Calculated properties

r2SCAN run on Y7Ir2Se2 (yttrium iridium selenide) (Imm2) finished: shortest Y–Ir bond length = 2.82 Å, shortest Y–Se bond length = 2.98 Å
r²SCAN+rVV10 run on AlOF (Pmmn) finished: shortest Al–F bond length = 1.83 Å, shortest Al–O bond length = 1.85 Å
r²SCAN+U run on RbIn2NpI6 (rubidium indium neptunium iodide) (R3) finished: shortest Np–I bond length = 3.12 Å, shortest In–I bond length = 3.43 Å, shortest Rb–I bond length = 3.62 Å
r²SCAN+rVV10 run on Ba3PdP4 (barium palladium phosphide) (Immm) finished: closest P–P contact distance = 2.24 Å, shortest Pd–P bond length = 2.43 Å, shortest Ba–P bond length = 3.22 Å